First-principles data

[GGA-PBEsol] IrSb (P6₃/mmc): DOS near E_F (about ±0.2 eV) = 0.475 states/eV per atom, avg. Fermi velocity v_F = 7.740 10⁵ m/s, Hill-averaged shear modulus G_H = 65.81 GPa, Young's modulus (Voigt–Reuss–Hill average) = 176.1 GPa, elastic stiffness coefficient c11 = 246.0 GPa, elastic stiffness coefficient c12 = 158.3 GPa
[r2SCAN+SOC] Mn2RhGe (P4/mmm): DOS near E_F (about ±0.2 eV) = 0.476 states/eV per atom, maximum spin magnetic moment on a single atom = 3.758 μB, largest orbital moment magnitude on any atom = 0.007 μB
[r2SCAN+D3(BJ)] V₃HfS₃Se₅ (P3m1), at the lattice parameters of HfSn₃S₃Se₅: magnetization M = 0.3 Bohr magnetons per atom
[HSE] WTa (P2₁/m): calculated E_g = 0.0 eV
[DFT-LDA] AgLi₂As (P6₃/mmc): average volume per atom = 16 A^3/atom
[PET-OMAD-S (machine-learned potential)] Ga₃AlAu₄Mg₄ (P4̄3m): Hill-averaged shear modulus G_H = 21.88 GPa, Young's modulus (Voigt–Reuss–Hill average) = 59.65 GPa, Γ-point frequency of the computational cell's topmost phonon branch = 275.8 cm^-1, energy of mixing ΔE_mix (reference states: MgAuGa and MgAuAl, both in space group F4̄3m) = -0.295 meV atom⁻¹, Poisson's ratio (Voigt–Reuss–Hill average) = 0.363, longitudinal acoustic velocity (polycrystalline average) = 3.595 km s⁻¹
[r²SCAN] Au₂RaCl₆ (Immm): ΔH_f = -1.2 eV/atom
[HSE] Al₂FeMn (P4/mmm), (100) in-plane biaxial strain of +2%: calculated E_g = 0.0 eV
[HISS] Al₂InSc₂N₅ (C2/m), (001) in-plane biaxial strain of +2%: calculated E_g = 3.5 eV
[GGA-PBEsol] Al₄N₃P (Cm): calculated direct band gap = 0.334 eV
[GGA-PBEsol] Ru2IrNi2Al5 (P4mm), +3% uniaxial strain along [100]: electron-phonon mass enhancement parameter λ = 0.280, electron mean free path λ (300 K) = 11.09 nm
[GGA-PBEsol] InZnPS (R3m) (remark: doubtful): static k value = 12